DFT results

DFT-PBEsol run on ordered Mg₀.₂₅Hg₀.₅Zn₀.₂₅S (space group R3m, No. 160) (remark: without LO-TO splitting) finished: maximum zone-center phonon frequency (no LO-TO splitting) = 364 cm⁻¹
PET-OMat-S (machine-learned potential) run on CsNa₂Au₃Sb₂ (space group R-3m, No. 166) finished: atomic volume = 29.5 Å^3/atom
DFT-PBEsol run on Co₃Cu (space group P-6m2, No. 187), -0.8% (0001) biaxial strain finished: net magnetization = 1.16 μ_B/atom
SevenNet-l3i5 (machine-learned potential) run on PuTe (space group Pm-3m, No. 221) finished: G_VRH = 18.17 GPa, modulus of elasticity (Hill average) = 49.99 GPa, C11 = 107.7 GPa, C12 = 46.48 GPa, C44 = 12.64 GPa, Hill-averaged Poisson ratio = 0.375
DFT-HSE06 run on Sn₇S₅SeTe (space group R3m, No. 160) finished: calculated electronic band gap = 0.36 eV
DFT-PBEsol run on Cu₂HgSnSe₂Te₂ (space group P1, No. 1), ordered P1 structure with 50% unlike-atom pairs finished: heat of formation = -0.13 eV/atom
DFT-r2SCAN run on Ag₄HgGe₂Te₇ (space group Cc, No. 9) (remark: doubtful: the gap is so narrow that the bands may be inverted) finished: electron effective mass = 0.03 m0
DFT (LDA) run on InTe, nanosheet (remark: without LO-TO splitting) finished: maximum zone-center phonon frequency (no LO-TO splitting) = 211 cm⁻¹